Pb4SSe3 [#123] by HSE → lowest optical phonon at the zone centre (negative if imaginary) -50.87 cm⁻¹
Zn2Si2PAs3 [C2], +2% biaxial strain in the (001) plane by evGW0@r2SCAN → computed band gap 1.7 eV
BaSrTiSe4 [#11] by PBE0+SOC → volume 31 Å³/atom
Cl [#64], at 2 GPa by HSE06+BSE → binding energy of the lowest direct exciton 2.363 eV, energy of the lowest bright exciton 3.524 eV
VIrGe [F-43m] by GGA-PBEsol → lowest optical phonon at the zone centre (negative if imaginary) 217.6 cm⁻¹, birefringence (extraordinary less ordinary index) 0.000
LiScAuAl [#216] by GGA-PBEsol → computed band gap 0.4 eV
HfW2N2 [Immm] by r2SCAN+rVV10 → energy of formation -0.7 eV/atom
PdNb2S4Se2 [#12], -1% uniaxial strain along [010] by HSE06+D3(BJ) → computed band gap 0.0 eV
Ge2SiN4 [#74], -2.25% biaxial strain in the (001) plane, other dimensions held by r²SCAN → energy relative to the unstrained cell 19.60 meV/atom, mean in-plane stress, positive in tension -15.79 GPa
WMo2C3 [Cm] by optB88-vdW (remark: doubtful: it includes the strain energy of another functional's geometry) → energy of formation -0.2 eV/atom
CdZnO2 [P-4m2] by DFT-LDA → volume 13 Å³/atom
CdClI [#156] by rVV10 → lowest optical phonon at the zone centre (negative if imaginary) 76.92 cm⁻¹